Computed values

We ran r2SCAN on W3CrP8 (space group Cm) and found that its cell volume per atom is 14 Å³ per atom. When InTi4N2S (space group P-6m2) is calculated with r2SCAN, the cell volume per atom is 13 Å³ per atom. We ran r2SCAN on Ca₂LaAu₃ (space group Cmmm) and found that its cell volume per atom is 25 Å³ per atom. When Cu5As (space group P-62m) is calculated with r2SCAN, the cell volume per atom is 12 Å³ per atom. When CrMnIr₆ (space group P4/mmm) is calculated with r2SCAN, the cell volume per atom is 14 Å³ per atom. When La2TiPt3Ge4 (space group P-4m2) is calculated with r2SCAN, the cell volume per atom is 20 Å³ per atom. We ran r²SCAN+U on Cu₂CoTi₃(PO₄)₆ (space group P1) and found that its cell volume per atom is 12 Å³ per atom. When Mg₆Zn₅Sn (space group Immm) is calculated with r2SCAN, the cell volume per atom is 18 Å³ per atom.